First-principles data

| Compound | Case | Theory | Remark | Integrated spin density in charge state -4 [Bohr magnetons] | Minimum C–C distance across the vacancy (q = -4) [angstrom] |
|---|---|---|---|---|---|
| Si vacancy near the interface of SiO2 on 4H-SiC(11-20) | 5.3 Å into the 4H-SiC from interface 2, at a site bonded to 4 C | DFT-HSE06 | one site in one model | 0.00 | 3.31 |